First-principles data

- rhombohedral Cu<sub>12</sub>BaSi<sub>6</sub> in #166: DFT-r2SCAN plasma frequency 3.15 eV, rms Fermi velocity 4.46 ×10⁵ m/s, resistivity times mean free path 24.3 ×10⁻¹⁶ Ω m²